Formula  Space group  Case  Theory  Result
cubic RhZn  Pm-3m, #221  -  DFT-r2SCAN  upper limit of the phonon spectrum 256 cm⁻¹; phonon band center 169 cm⁻¹; Debye temperature ΘD based on the mean phonon frequency ⟨ω⟩ 323 K; maximum phonon gap width Δω_max 0 cm⁻¹; ZPE 31.3 meV/atom; cv at 298 K 0.279 J/g·K
CuAuS4  P2/c  electrons  HSE06 with spin–orbit coupling  Seebeck coefficient α for a doping density of 1e+18/cm³ at 300 K -493 μV K⁻¹; Seebeck coefficient α for a doping density of 1e+19/cm³ at 300 K -312 μV K⁻¹; Seebeck coefficient α for a doping density of 1e+20/cm³ at 300 K -186 μV K⁻¹; Seebeck coefficient α for a doping density of 1e+21/cm³ at 300 K -60 μV K⁻¹
KLaGeSe4  P21  -  r2SCAN+rVV10 and r2SCAN  hole Fröhlich coupling constant 2.37; polaronic binding energy of a hole 50 meV; mean energy of the longitudinal polar phonons 20 meV
Al2BiSb  I-42d  at 300 K  r2SCAN+rVV10  a-axis κph within one 100 nm crystallite 6.5 W m-1 K-1; intragrain lattice thermal conductivity along b for a grain size of 100 nm 6.5 W m-1 K-1; lattice thermal conductivity along the c axis within a single 100 nm grain 5.5 W m-1 K-1
hexagonal B2Ta  -  -  PBEsol with spin–orbit coupling  superconducting pairing gap 1.8 meV; relative spread of SC gap values 40 %; superconducting London penetration depth 30 nm; coherence length 57 nm; Sommerfeld constant γ including the electron-phonon factor (1 + λ) 4.2 mJ/(K² mol of formula units); spin-summed density of states at the Fermi energy 0.31 per eV per atom
BaAgTeF  P4/nmm  F 1s core level  DFT-HSE06  core-electron binding energy (CEBE) measured from the VB top 683.05 eV
PbBi4Te7  P-3m1  -  r2SCAN+rVV10  √⟨u²⟩ per Cartesian component for Pb at 298 K 0.120 Å; √⟨u²⟩ per Cartesian component for Bi at 298 K 0.118 Å; √⟨u²⟩ per Cartesian component for Te at 298 K 0.106 Å
Mn2FeF6  P42/mnm  -  r2SCAN+U and HSE06  frequency of the strongest IR mode 379 cm⁻¹; IIR of the strongest band 951 km/mol; total IR intensity 2236 km/mol; maximum polar LO phonon wavenumber 511 cm⁻¹